Calculated properties

| crystal | space group | system | method | result | experiment |
|---|---|---|---|---|---|
| Al<sub>2</sub>Ga<sub>3</sub>NSb<sub>4</sub> | Imm2, orthorhombic | - | DFT-PBEsol | D<sub>calc</sub> 5.264 g/cc; average nearest-neighbor distance ⟨d<sub>NN</sub>⟩ 2.461 angstrom; lattice parameter a 4.002 angstrom; b 4.204 angstrom; c-axis length 28.66 angstrom; avg. NN distance at the N site (4 neighbors) 2.162 angstrom | - |
| ScNi3 | Pm-3m | - | DFT-PBEsol | D<sub>calc</sub> 7.526 g/cc; average nearest-neighbor distance ⟨d<sub>NN</sub>⟩ 2.583 angstrom; lattice parameter a 3.654 angstrom; avg. NN distance at the Ni site (12 neighbors) 2.583 angstrom | - |
| SnTi<sub>2</sub>BaO<sub>6</sub> | P4/mmm, tetragonal | - | DFT-PBEsol | D<sub>calc</sub> 6.100 g/cc; average nearest-neighbor distance ⟨d<sub>NN</sub>⟩ 2.121 angstrom; lattice parameter a 3.938 angstrom; c-axis length 7.859 angstrom; avg. NN distance at the Ba site (12 neighbors) 2.801 angstrom | - |
| AuBr | Fm-3m, cubic | - | DFT-r2SCAN | D<sub>calc</sub> 9.674 g/cc; average nearest-neighbor distance ⟨d<sub>NN</sub>⟩ 2.875 angstrom; lattice parameter a 5.750 angstrom; avg. NN distance at the Au site (6 neighbors) 2.875 angstrom | AuBr (phase not stated): density 7.9 g/cm³ |
| pyrite-type GeO<sub>2</sub> | - | - | DFT-PBEsol | D<sub>calc</sub> 6.642 g/cc; average nearest-neighbor distance ⟨d<sub>NN</sub>⟩ 1.926 angstrom; lattice parameter a 4.712 angstrom; avg. NN distance at the Ge site (6 neighbors) 1.926 angstrom | GeO2 (tetragonal, P42/mnm): density 6.24 g/cm³ |
| MoWS<sub>4</sub> | P-6m2, hexagonal | - | PBE+D3(BJ) | D<sub>calc</sub> 6.512 g/cc; average nearest-neighbor distance ⟨d<sub>NN</sub>⟩ 2.403 angstrom; lattice parameter a 3.151 angstrom; c-axis length 12.10 angstrom; avg. NN distance at the S site (3 neighbors) 2.403 angstrom | - |
| Co3Sn2S2 | R-3m | spins alternating (0001) planes | DFT-PBE | D<sub>calc</sub> 7.200 g/cc; average nearest-neighbor distance ⟨d<sub>NN</sub>⟩ 2.314 angstrom | Co3Sn2S2 (rhombohedral, R-3m): density 7.25 g/cm³ (298 K, calculated from X-ray cell) |
| GeInSbSe<sub>4</sub> | I-4m2, tetragonal | - | DFT (LDA) | D<sub>calc</sub> 6.135 g/cc; average nearest-neighbor distance ⟨d<sub>NN</sub>⟩ 2.751 angstrom; lattice parameter a 5.572 angstrom; c-axis length 10.90 angstrom; avg. NN distance at the In site (6 neighbors) 2.767 angstrom | - |